Computed values

crystal  space group  system  theory  density of states within about 0.2 eV of the Fermi level [states/eV per atom]
Mg3Y3IrZn2  P-62m  (10-10) surface, 18.5 Å film  r2SCAN+SOC  0.994